Simulation summary

When BaNi2Ga [P63/mmc] is calculated with DFT-r2SCAN, the ⟨V_Bader⟩(Ba) is 29.0 Å³, the ⟨V_Bader⟩(Ni) is 17.3 Å³ and the ⟨V_Bader⟩(Ga) is 19.6 Å³. When Ba2GaAlTe5 [Cmc21] is calculated with r2SCAN+rVV10, the ⟨V_Bader⟩(Ba) is 28.2 Å³, the ⟨V_Bader⟩(Ga) is 17.7 Å³, the ⟨V_Bader⟩(Al) is 9.6 Å³ and the ⟨V_Bader⟩(Te) is 44.3 Å³. When Na6HgF12 [R-3] is calculated with DFT-r2SCAN, the ⟨V_Bader⟩(Na) is 8.2 Å³, the ⟨V_Bader⟩(Hg) is 14.6 Å³ and the ⟨V_Bader⟩(F) is 16.5 Å³. When Sc₆As₅S [C2/m] is calculated with DFT-r2SCAN, the ⟨V_Bader⟩(Sc) is 11.0 Å³, the ⟨V_Bader⟩(As) is 29.6 Å³ and the ⟨V_Bader⟩(S) is 26.5 Å³. When Ca2Ga3Si [Cm] is calculated with DFT-r2SCAN, the ⟨V_Bader⟩(Ca) is 14.3 Å³, the ⟨V_Bader⟩(Ga) is 23.3 Å³ and the ⟨V_Bader⟩(Si) is 26.1 Å³. When HoNi₄B [P6/mmm] is calculated with DFT-r2SCAN, the ⟨V_Bader⟩(Ho) is 14.6 Å³, the ⟨V_Bader⟩(Ni) is 12.4 Å³ and the ⟨V_Bader⟩(B) is 7.6 Å³. We ran DFT-r2SCAN on ScTiCoRh [P4mm] and found that its ⟨V_Bader⟩(Sc) is 10.4 Å³, its ⟨V_Bader⟩(Ti) is 9.8 Å³, its ⟨V_Bader⟩(Co) is 18.4 Å³ and its ⟨V_Bader⟩(Rh) is 21.8 Å³. We ran DFT-r2SCAN on La₄GaC [Cmc2₁] and found that its ⟨V_Bader⟩(La) is 28.7 Å³, its ⟨V_Bader⟩(Ga) is 38.3 Å³ and its ⟨V_Bader⟩(C) is 18.0 Å³. When MgV₄O₁₀ [Pm] is calculated with r2SCAN+U, the ⟨V_Bader⟩(Mg) is 5.1 Å³, the ⟨V_Bader⟩(V) is 6.8 Å³ and the ⟨V_Bader⟩(O) is 14.4 Å³. We ran DFT-r2SCAN on Ca₃Ir₂As₄ [C2/m] and found that its ⟨V_Bader⟩(Ca) is 13.8 Å³, its ⟨V_Bader⟩(Ir) is 22.7 Å³ and its ⟨V_Bader⟩(As) is 26.2 Å³. When SrZn2Bi2 [I4/mmm] is calculated with r2SCAN+rVV10, the ⟨V_Bader⟩(Sr) is 21.8 Å³, the ⟨V_Bader⟩(Zn) is 20.8 Å³ and the ⟨V_Bader⟩(Bi) is 35.5 Å³. When Cs₄InSbBr₁₂ [P4/mmm] is calculated with r2SCAN+rVV10, the ⟨V_Bader⟩(Cs) is 37.0 Å³, the ⟨V_Bader⟩(In) is 15.1 Å³, the ⟨V_Bader⟩(Sb) is 15.2 Å³ and the ⟨V_Bader⟩(Br) is 37.0 Å³. When Nb₁₂GaSn₃ [Pmmm] is calculated with DFT-r2SCAN, the ⟨V_Bader⟩(Nb) is 17.4 Å³, the ⟨V_Bader⟩(Ga) is 17.6 Å³ and the ⟨V_Bader⟩(Sn) is 22.3 Å³. When Cu₂Ti₅S₁₀ [P1̄] is calculated with DFT-r2SCAN, the ⟨V_Bader⟩(Cu) is 11.0 Å³, the ⟨V_Bader⟩(Ti) is 8.9 Å³ and the ⟨V_Bader⟩(S) is 22.9 Å³. We ran DFT-r2SCAN on YScInGa [P4mm] and found that its ⟨V_Bader⟩(Y) is 17.8 Å³, its ⟨V_Bader⟩(Sc) is 13.0 Å³, its ⟨V_Bader⟩(In) is 31.4 Å³ and its ⟨V_Bader⟩(Ga) is 27.7 Å³. We ran DFT-r2SCAN on Sc₃Hf₂ZrN₆ [C2/m] and found that its ⟨V_Bader⟩(Sc) is 8.9 Å³, its ⟨V_Bader⟩(Hf) is 10.8 Å³, its ⟨V_Bader⟩(Zr) is 11.2 Å³ and its ⟨V_Bader⟩(N) is 13.2 Å³. We ran DFT-r2SCAN on AgMgRhCl₆ [P3̄1c] and found that its ⟨V_Bader⟩(Ag) is 19.5 Å³, its ⟨V_Bader⟩(Mg) is 5.5 Å³, its ⟨V_Bader⟩(Rh) is 13.3 Å³ and its ⟨V_Bader⟩(Cl) is 26.8 Å³. When Ca₃Y₂TaN₆ [C2/m] is calculated with DFT-r2SCAN, the ⟨V_Bader⟩(Ca) is 11.9 Å³, the ⟨V_Bader⟩(Y) is 12.7 Å³, the ⟨V_Bader⟩(Ta) is 10.5 Å³ and the ⟨V_Bader⟩(N) is 15.8 Å³. When Ba₆Au₅Bi [Immm] is calculated with DFT-r2SCAN, the ⟨V_Bader⟩(Ba) is 28.0 Å³, the ⟨V_Bader⟩(Au) is 37.3 Å³ and the ⟨V_Bader⟩(Bi) is 45.3 Å³. When C₉H₁₃F₆N₂O₂PRu [P1] is calculated with r2SCAN+rVV10, the ⟨V_Bader⟩(F) is 14.6 Å³. When Tl2Np3TeO12 [P-1] is calculated with r2SCAN+U, the ⟨V_Bader⟩(Tl) is 36.2 Å³, the ⟨V_Bader⟩(Np) is 15.3 Å³, the ⟨V_Bader⟩(Te) is 8.5 Å³ and the ⟨V_Bader⟩(O) is 16.3 Å³. When Sr₂Ni₁₂P₇ [P6̄] is calculated with DFT-r2SCAN, the ⟨V_Bader⟩(Sr) is 15.1 Å³, the ⟨V_Bader⟩(Ni) is 10.9 Å³ and the ⟨V_Bader⟩(P) is 15.1 Å³. We ran r2SCAN+rVV10 on sodium tetraphenylborate [I4̄2m] and found that its ⟨V_Bader⟩(Na) is 10.4 Å³, its ⟨V_Bader⟩(B) is 2.3 Å³, its ⟨V_Bader⟩(C) is 11.4 Å³ and its ⟨V_Bader⟩(H) is 6.7 Å³. We ran DFT-r2SCAN on Y₂Au₃Ga₅ [Cmc2₁] and found that its ⟨V_Bader⟩(Y) is 15.5 Å³, its ⟨V_Bader⟩(Au) is 25.2 Å³ and its ⟨V_Bader⟩(Ga) is 16.6 Å³.